First-principles data

When Al₃In₂PdY₃ (space group P-62m) is calculated with SevenNet-l3i5 (machine-learned potential), the ΔEf is -0.6 eV atom⁻¹. When N₄Zr₃ (space group C2/m) is calculated with r2SCAN, the ΔEf is -1.9 eV atom⁻¹. When Ge₂TaZn (space group P4/nmm) is calculated with HSE06, the ΔEf is 0.0 eV atom⁻¹. We ran LDA on BeCu₂I₄ (space group I-42m) and found that its ΔEf is -0.6 eV atom⁻¹. We ran SCAN+rVV10 on C₂GeSi₅ (space group Pmm2) and found that its ΔEf is 0.2 eV atom⁻¹. When ScZrRu2 (space group Fm-3m) is calculated with LDA, the ΔEf is -0.7 eV atom⁻¹. When HLaO₂ (space group P2₁/m) is calculated with PBEsol+D3(BJ) (remark: doubtful: it includes the strain energy of another functional's geometry), the ΔEf is -2.7 eV atom⁻¹. When S₂Te₂WZr (space group P3m1) is calculated with optB88-vdW, the ΔEf is -0.8 eV atom⁻¹. We ran r2SCAN on Cl₆CsInNa₂ (space group R3) and found that its ΔEf is -1.9 eV atom⁻¹. We ran LDA on Pb₃Si₅ (space group R3m) and found that its ΔEf is 0.3 eV atom⁻¹. We ran PBEsol on Al₂ZnZr₂ (space group I4/mmm) and found that its ΔEf is -0.3 eV atom⁻¹. When CsSnSb (space group P3m1) is calculated with PBEsol+D3, the ΔEf is -0.4 eV atom⁻¹. We ran LDA on GaInPSb (space group P4/nmm) (remark: doubtful: it includes the strain energy of another functional's geometry) and found that its ΔEf is 0.1 eV atom⁻¹. We ran WC on AuCa₂Pt (space group P4/mmm) and found that its ΔEf is -0.8 eV atom⁻¹. We ran r2SCAN on AsPd₂Te (space group P-6m2) and found that its ΔEf is -0.3 eV atom⁻¹. We ran PET-OMat-S (machine-learned potential) on AsHfPZr (space group P6₃mc) and found that its ΔEf is -1.3 eV atom⁻¹. We ran PBEsol on Y3PdAl3Si2 (space group P-62m) and found that its ΔEf is -0.9 eV atom⁻¹. We ran RPA@r2SCAN on KLiO (space group F-43m) and found that its ΔEf is -1.2 eV atom⁻¹. We ran PBEsol on Al₅Rh₄Ti (space group P4/mmm) and found that its ΔEf is -0.9 eV atom⁻¹. We ran vdW-DF on Mg₂SiTe₄ (space group I-42m) and found that its ΔEf is -0.6 eV atom⁻¹. We ran SevenNet-0 (machine-learned potential) on Ba₆Bi₂Br₃Sb (space group C2/m) and found that its ΔEf is -1.5 eV atom⁻¹. When IrZr₂ (space group I4/mcm) is calculated with r2SCAN+SOC, the ΔEf is -0.7 eV atom⁻¹. When CdMg₂S₅Zn₂ (space group I-4m2) is calculated with r2SCAN, the ΔEf is -1.2 eV atom⁻¹. We ran PBEsol on CsNO₂ (space group Cm) and found that its ΔEf is -1.0 eV atom⁻¹. Experimentally, CsNO2 (Pm-3m) has a formation enthalpy of -85 kcal/mol, or -0.921 eV/atom (298 K). When PbSeSn₃Te₃ (space group Amm2) is calculated with MS-PBEl, the ΔEf is -0.3 eV atom⁻¹. We ran PBEsol on NbO₄Pb₂ (space group I4/mmm) and found that its ΔEf is -1.7 eV atom⁻¹. When MoNb₂Ru (space group Fm-3m) is calculated with r2SCAN+rVV10+SOC, the ΔEf is -0.3 eV atom⁻¹. When KRbMgZn2Se4 (space group Cm) is calculated with optB88-vdW (remark: doubtful: it includes the strain energy of another functional's geometry), the ΔEf is -1.1 eV atom⁻¹. When Co5As (space group Cmmm) is calculated with r2SCAN (remark: doubtful), the ΔEf is 0.1 eV atom⁻¹. When AsCs₂P₃Rb₂Zn₄ (space group Cm) is calculated with r2SCAN, the ΔEf is -0.5 eV atom⁻¹. We ran r2SCAN on Mn2W (space group C2/m) (remark: doubtful) and found that its ΔEf is 0.2 eV atom⁻¹. We ran LDA on CuAu-type CuInSe₂ and found that its ΔEf is -0.4 eV atom⁻¹. Measurements on CuInSe2 (I-42d) find a formation enthalpy of -200 kJ/mol, or -0.52 eV/atom.